DFT results

compound & space group & system & method & remark & result \\
\hline
triclinic ordered Hf0.5Zr0.5O2 & P-1, #2 & P at the Zr position (PZr), ordered phase of the alloy & r²SCAN & - & P–O nearest-neighbour bond length for charge +1 1.54 Å; off-center displacement of P (charge state +1) 0.66 Å; P–O nearest-neighbour bond length for charge -1 1.65 Å; off-center displacement of P (charge state -1) 0.58 Å \\
rhombohedral YOF & - & P at the O position (PO) & DD-RSH-CAM & - & P–O nearest-neighbour bond length for charge +5 1.55 Å; off-center displacement of P (charge state +5) 0.79 Å; P–O nearest-neighbour bond length for charge +3 1.63 Å; off-center displacement of P (charge state +3) 0.71 Å; P–O nearest-neighbour bond length for charge +1 1.77 Å; off-center displacement of P (charge state +1) 0.51 Å \\
m-ZrO2 & - & interstitial P (P_i) & DD-RSH-CAM & - & P–O nearest-neighbour bond length for charge +5 1.52 Å; P–O nearest-neighbour bond length for charge +3 1.57 Å; P–O nearest-neighbour bond length for charge +1 1.66 Å; P–O nearest-neighbour bond length for charge -1 1.71 Å; P–Zr nearest-neighbour bond length for charge -3 2.47 Å \\
cassiterite (SnO2) & - & interstitial P (P_i) & DD-RSH-CAM & - & P–O nearest-neighbour bond length for charge +5 1.51 Å; P–O nearest-neighbour bond length for charge +3 1.57 Å \\
α-Al2O3 & R-3c & P on O's site & r²SCAN & - & P–O nearest-neighbour bond length for charge +7 1.50 Å; off-center displacement of P (charge state +7) 2.14 Å; P–O nearest-neighbour bond length for charge +5 1.53 Å; off-center displacement of P (charge state +5) 1.28 Å; P–O nearest-neighbour bond length for charge +4 1.60 Å; off-center displacement of P (charge state +4) 1.29 Å \\
B-Ta2O5 & C2/c, #15 & interstitial P (P_i) & DD-RSH-CAM & this charge state isn't settled & P–O nearest-neighbour bond length for charge +5 1.53 Å; P–O nearest-neighbour bond length for charge +3 1.52 Å; P–O nearest-neighbour bond length for charge -1 1.85 Å; P–O nearest-neighbour bond length for charge -3 2.40 Å \\
rutile GeO2 & P42/mnm & P on Ge's site & DD-RSH-CAM & - & P–O nearest-neighbour bond length for charge +1 1.71 Å; off-center displacement of P (charge state +1) 0.00 Å \\
beta-Ga2O3 & C2/m & interstitial P & HSE & this charge state isn't settled & P–O nearest-neighbour bond length for charge +5 1.53 Å; P–O nearest-neighbour bond length for charge +3 1.54 Å; P–O nearest-neighbour bond length for charge +1 1.56 Å; P–O nearest-neighbour bond length for charge -1 1.56 Å \\